| Formula | Symmetry | Case | experiment | Method | Remark | Result |
|---|---|---|---|---|---|---|
| FeMoP2 | P6_3/mmc | - | - | r²SCAN | - | paramagnetic Curie temperature θp 472 K |
| kagome Fe3Sn2 | R-3m | - | - | r2SCAN + spin-orbit coupling | - | orbital moment of Fe for c-axis magnetisation 0.064 μ_B; orbital contribution to the Fe magnetic moment with spins oriented along the a axis 0.073 μ_B |
| cubic Sc2O3 | Ia-3 | interstitial Sc, in the growth that favours it most | - | r2SCAN with HSE06 band edges | - | E_f(q = +1, EF = E_VBM) -0.89 eV |
| ZnCa2Sr2 | I4/mmm | - | - | r²SCAN | - | electric field gradient (EFG) Vzz at strontium nuclei -3.46 ×10²¹ V/m²; (Vxx − Vyy)/Vzz at the Sr site 0.28; Sr quadrupolar coupling magnitude 25.5 MHz; position of the highest-frequency peak in the strontium NQR spectrum 4.23 MHz; electric field gradient (EFG) Vzz at calcium nuclei 0.71 ×10²¹ V/m²; (Vxx − Vyy)/Vzz at the Ca site 0.13 |
| wurtzite ZnO | P6_3mc | H incorporated on the O sublattice (H_O) | ZnO (P63mc): defect level below the conduction band 25 meV (for H, donor, energy loss spectroscopy) | HSE06 | further charges may be stable | donor level (+/0) above Ev 2.49 eV |
| InIr2Mg3 | Cmmm | - | - | r²SCAN | - | electric field gradient (EFG) Vzz at iridium nuclei 12.7 ×10²¹ V/m²; (Vxx − Vyy)/Vzz at the Ir site 0.37; Ir quadrupolar coupling magnitude 252 MHz; position of the highest-frequency peak in the iridium NQR spectrum 129 MHz |
| In2Ir2CoFeHf2 | P-4m2 | - | - | r²SCAN | - | μ_0M_s 0.071 T; spin polarization at the Fermi level -8 % |
| Sc3AgAu | Cmcm | - | - | r²SCAN | - | electric field gradient (EFG) Vzz at gold nuclei -5.40 ×10²¹ V/m²; (Vxx − Vyy)/Vzz at the Au site 0.16; Au quadrupolar coupling magnitude 71.4 MHz; position of the highest-frequency peak in the gold NQR spectrum 35.8 MHz |
| Ni2CoSc8 | C2/m | - | - | r2SCAN + spin-orbit coupling | - | MAE/V 0.0038 MJ/m³; E_MAE 0.0050 meV per magnetic atom |
| Cs3PtH5 | P4/mbm | holes | - | r2SCAN + spin-orbit coupling | - | thermopower at 600 K for a doping level of 1e+21 cm⁻³ 56 μV K⁻¹ |
| Bi2Te3 | P-3m1 | holes in the valence band | - | HSE06 + spin-orbit coupling | - | thermopower at 900 K for a doping level of 1e+19 cm⁻³ -11 μV K⁻¹ |
| VIn3Mg2S8 | R-3m | - | - | r2SCAN + spin-orbit coupling | - | V orbital moment for magnetization along [−0.09 0.09 1] -0.031 μ_B |
| Ni3FeCa2Ge4 | P-4m2 | - | - | r2SCAN + spin-orbit coupling | - | orbital moment of Fe for c-axis magnetisation 0.048 μ_B; orbital moment μL of Fe for b-axis magnetisation 0.070 μ_B |
| cubic diamond (C) | - | As–As defect pair (As_C–As_C) | - | r²SCAN | As_C–As_C(0) is lower with its parts further apart | donor level (+/0) above Ev 3.38 eV |
| Sr5As2 | C2/c | - | - | r2SCAN+rVV10 | - | net spin moment 0.0 μB per atom |
| ZnxRu1−xO (x = 0.875) | P6_3mc | disordered solid solution | - | r²SCAN | - | heat of mixing 76.7 meV/atom; regular solution parameter Ω 1.403 eV per shared site; net magnetic spin moment μ_spin 0.19 μB per atom; (V − V_Vegard)/V_Vegard 2.4 % |